Simulation summary

Crystal & Space group & Case & Theory & Density of states within about 0.2 eV of the Fermi level [states/eV per atom] \\
\hline
tetragonal Mo$_{3}$Nb$_{2}$Ti & P4/mmm, tetragonal & - & BEEF-vdW & 1.118 \\
monoclinic ZnPtSr$_{2}$ (1 0 0) & P2$_{1}$/m, monoclinic & slab thickness = 17.3 Å & N12 & 0.514 \\
Cu3In & P63/mmc & (0001) surface, 10.7 Å film & r2SCAN+D3(BJ) & 0.341 \\
rhombohedral Co$_{3}$Hf$_{2}$Sc$_{2}$ & R-3m, rhombohedral & - & OFR2 & 0.440 \\
orthorhombic RhZrMg (0 0 1) & Pnma, orthorhombic & slab thickness = 16.3 Å & PBEsol & 0.696 \\
tetragonal PdRhSrP$_{2}$ (1 0 0) & I-4m2, tetragonal & slab thickness = 6.2 Å & r2SCAN & 0.509 \\
tetragonal Ni$_{2}$SrP$_{2}$ & I4/mmm, tetragonal & - & LDA & 0.632 \\
orthorhombic RuWV$_{4}$ (1 0 0) & Cmmm, orthorhombic & slab thickness = 4.2 Å & optB88-vdW & 1.397 \\
tetragonal Cu$_{4}$Zr$_{3}$Sc (1 1 0) & P4/mmm, tetragonal & slab thickness = 4.5 Å & HSE06 & 0.724 \\
trigonal MoWTa$_{2}$C$_{4}$ (11-20) & P3m1, trigonal & slab thickness = 4.4 Å & PBEsol & 0.596 \\
tetragonal YMg$_{2}$ (0 0 1) & I4$_{1}$/amd, tetragonal & slab thickness = 6.9 Å & mBEEF & 0.705 \\
CuNiLa$_{2}$O$_{6}$ & - & (11-20)-oriented film, approximately 11 Å thick, with S on the outermost O sites & LDA & 0.372 \\
MoV$_{2}$ & - & (110)-oriented film, approximately 11 Å thick, with Nb on the outermost V sites & PBEsol & 0.839 \\
BaIn2Ga2 & I4/mmm & - & PBEsol & 0.245 \\
tetragonal Cu$_{2}$LuSi$_{2}$ & I4/mmm, tetragonal & - & r2SCAN+SOC & 0.192 \\
rhombohedral SnLiS$_{2}$ (11-20) & R-3m, rhombohedral & slab thickness = 9.4 Å & r2SCAN+SOC & 0.169 \\